Calculated properties

Calculations on aluminum-site cobalt in rhombohedral LaAlO₃ (net spin moment: 0 μB for charge 0, 1 μB for charge -1, metastable defect configuration for charge -1) with DD-r2SCAN (remark: a lower electronic state was found; a real capture probably passes through an excited state; from an extrapolated curve; such barriers missed their lab check, and real ones can be far lower) yield a ΔEb for electron capture, q = 0 (classical, from potential energy curves along the configuration coordinate) of 0.30 eV.

With rev-vdW-DF2, we obtain for AlH(CH₃)₂* → Al(CH₃)₂* + H* on an Al₃Sc(111) slab (Al/Sc-terminated) with a preadsorbed Cp coverage of 3.0 nm⁻² (supercell area of 2.03 nm²) (remark: this method puts whole depositions too far uphill; the surface itself rearranges; may include a further rebuilding of the surface) a ΔrE for separately adsorbed species of -0.25 eV.

Calculations on the reaction C2H5* → C2H5(g) (desorption of a radical) at a surface In atom on otherwise unpassivated InSb(110) surface (with a bare neighbouring Sb atom, 1.80 nm² surface cell) with r2SCAN+rVV10 (remark: not checked against measurements) yield a desorption reaction energy of 0.98 eV.

With DFT-HSE06, we obtain for a N3≡Ga• dangling bond near the Al₂SiO₅/GaN(0001) interface (0.9 Å into the GaN from interface 1, the Ga face, (0001), of GaN against Al2SiO5, total charge 0, reaction: among the atoms of Ga• + H2, a step that breaks H-H and forms Ga-H) (remark: one path at one site in one model; the end was held apart, and is no minimum; not checked against measurements) an energy difference between final and initial states, E_f − Ei of 0.43 eV.

Calculations on gaseous Pt(CO)2(NCMe) (name: (acetonitrile)dicarbonylplatinum) with ωB97X-D3(BJ) yield a charge on the Pt atom from Hirshfeld population analysis (HPA) of 0.22 e, a least positive Hirshfeld partial charge among the CO ligands of -0.05 e, a maximum Hirshfeld ligand charge q_max(CO) of 0.00 e and a Hirshfeld charge on the MeCN ligand of -0.17 e.

With ωB97M-V/SMD//B3LYP-D4 with 12 explicit outer waters and a learned potential's vibrations, we obtain for the aqueous conversion of [Ce(C10H12N2O8)(OH)]²⁻ (capped trigonal prismatic, doublet, ligand bound by 2 amine N and 4 carboxyl O) to [Ce(C10H12N2O8)(OH)(H2O)]²⁻ (dodecahedral, doublet, ligand bound by 2 amine N and 4 carboxyl O) (balanced by liquid water; ligand, in any protonation state: ethylenediaminetetraacetate) (remark: not checked against measurements; unsure by about 10 kJ/mol) a standard Gibbs energy change at 25 °C of 11.0 kJ/mol.

Calculations on the reaction Si3H8* → SiH3SiH2SiH2* + H* on Si-terminated MnP-type RhSi(011) (axes b < a < c) precovered with 4.4 PF3 per nm² (supercell area of 1.58 nm²) with optB88-vdW//rev-vdW-DF2 (remark: the same calculation in rev-vdW-DF2 missed its lab check on clean surfaces' barriers; the saddle has no imaginary mode on a rigid slab) yield an activation energy of the reverse reaction from the separately adsorbed products of 0.45 eV.

With DFT-HSE06, we obtain for O vacancy near the amorphous La₂O₃/amorphous SiO₂ interface (d = 1.8 Å from interface 1 into a-La₂O₃, local coordination 4 × La) (remark: one site in one model; the defect moves or rebonds away from this site) an integrated spin density in charge state +2 of 0.00 μ_B and a d_min(La–La) across the vacancy, q = +2 of 3.70 angstrom.

Calculations on outward B diffusion at stepped Ru(101̄5) (B_sub → B_ads at 1.0 atoms nm⁻², minimum-energy sites, subsurface site taken within the first 2.15 Å) with BEEF-vdW on rescaled rev-vdW-DF2 geometries (remark: not checked against measurements; the highest saddle may be that of a move along the surface; the saddle leads to a state with a displaced host atom) yield an energy barrier for the entire pathway, neglecting zero-point vibrational energy of 0.84 eV.

Calculations on an adsorbed Au monomer on Ta(110) stretched biaxially by 3% with RPBE (remark: not checked against measurements) yield an activation energy for adatom hopping along the easiest direction of 0.328 eV.

With DFT-PBEsol, we obtain for randomly distributed C interstitials in cubic CoAl in No. 221 (2.8 per 100 host sites, ferromagnetic initial configuration) an atomic RMSD from ideal lattice sites of 0.09 angstrom, an ε₁,max over all cells, relative to the perfect crystal at equal volume, ±2 points of 0.8 %, an average interstitial–Al coordination number of 4 and an average interstitial–Co coordination number of 2.

Calculations on the oxygen-carbon pair (O_N–C_N) in AlN (charge +1, spin 1/2, about C1 symmetry, nucleus: O with 4 Al at 1.93 to 1.96 Å, part of the defect, 3.13 Å from the atom with the most spin) with r2SCAN on HSE06 geometries (remark: in a test radical the isotropic part was over 25% off the all-electron value) yield a ¹⁷O A_iso of 1.87 MHz and an A_dip(¹⁷O) (A∥ = A_iso + 2A_dip) of -0.08 MHz.

With RPBE//rev-vdW-DF2, we obtain for the reaction AlH(acac)* → Al(acac)* + H* on Al-terminated Ni2Al3(10-11) (acac: acetylacetonate) (remark: an earlier saddle may be higher) a forward activation barrier from the adsorbed reactant of 0.67 eV.

With ωB97M-V//ωB97X-D3(BJ), we obtain for the gas-phase dissociative ionization e⁻ + La(OH)(OEt)2 → La(OEt)2⁺ + OH + 2 e⁻ (remark: not checked against measurements) a thermochemical threshold Eth(0 K) of 9.89 eV.

With DFT-PBEsol, we obtain for a perovskite (SrHfO₃)_8 cell with Bi occupying 1 and Na occupying 1 of the Sr positions (lowest-energy configuration found, zero stress, space group P1) (remark: not checked against measurements; functionals give different space groups) a lowest zone-centre optical mode frequency (40-atom cell, LO–TO splitting neglected) of 27 1/cm and a frequency of the hardest optical Γ mode in the 40-atom cell with no LO-TO correction of 808 1/cm.

Calculations on SnO₂ (space group P42/mnm) with 1.04% of the O atoms replaced by Br (5.7×10²⁰ cm⁻³) (non-SOC calculation, ordered array of charge-neutral dopants, local symmetry C2v, undoped lattice constants from r2SCAN) with DFT-r2SCAN (remark: the same calculation in HSE06 missed its lab check; another form is close in energy, and other methods may prefer it) yield a m*_opt ∥ c (undoped host, rigid bands, same n) of 0.303 m0 and an optical effective mass perpendicular to the c axis (undoped host, rigid bands, same electron concentration) of 0.369 m0.